At the r2SCAN with HSE06 band edges level, Tm on Zn's site in MgZnO2 [Pmc21] (remark: 4f levels left out) shows a (0/+) CTL above the VBM of 3.77 eV and a donor ionization energy (0/+) of 0.08 eV. According to r2SCAN meta-GGA, a (1 0 1)-oriented Zr₅Si₂Te surface [I4/mcm] (terminated by Si over Zr) has a work function Φ of 3.91 eV.